Calculated properties

r2SCAN+rVV10 run on tetragonal (P42/nmc) HfO2 with Nd on 12.5% of the cation sites and compensating vacancies on 3.12% of the O sites, stress-free, one quasi-random Hf28Nd4O62 cell (remark: the tetragonal cell is distorted, and is tetragonal only on average) finished: mean Bader charge on Nd atoms = 2.21 e, mean Bader charge on Hf atoms = 2.73 e, mean Bader charge on O atoms = -1.38 e
r2SCAN+rVV10 run on t-phase HfO2 (P42/nmc) with 6.25% Nd (cation-site basis) and 1.56% compensating O vacancies (O-site basis), εxx = εyy = 0% referred to the polar phase's (111) plane, this phase's own lowest-energy orientation, one SQS realization, Hf30Nd2O63 (remark: the tetragonal cell is distorted, and is tetragonal only on average) finished: mean Bader charge on Nd atoms = 2.22 e, mean Bader charge on Hf atoms = 2.73 e, mean Bader charge on O atoms = -1.37 e
r2SCAN+rVV10 run on neodymium-doped ZrO2, antipolar orthorhombic phase (Pbca), 6.25% of cation sites doped, 1.56% of oxygen sites vacant as compensation, cell and ions relaxed to zero stress, single Zr30Nd2O63 SQS cell finished: mean Bader charge on Nd atoms = 2.20 e, mean Bader charge on Zr atoms = 2.69 e, mean Bader charge on O atoms = -1.35 e
r2SCAN+rVV10 run on polar Pca2₁ HfO2 containing Nd on 6.25% of cation sites together with compensating O-site vacancies on 1.56% of O sites, cell and ions relaxed to zero stress, single Hf30Nd2O63 SQS cell finished: mean Bader charge on Nd atoms = 2.20 e, mean Bader charge on Hf atoms = 2.73 e, mean Bader charge on O atoms = -1.37 e